## bare (100) face of W, one impact of a neutral 8 eV He atom, incident along the normal, on a line that passes 1.45 Å from W at the top and 1.35 Å from W 1.5 Å below the top, slab at 0 K
r2SCAN molecular dynamics results
remark: one trajectory, not a mean
maximum He penetration depth (measured from the highest target atom, negative above it): 1.61 Å
minimum projectile–W distance along the trajectory: 1.56 Å
highest single-atom tungsten recoil energy in the target: 0.66 eV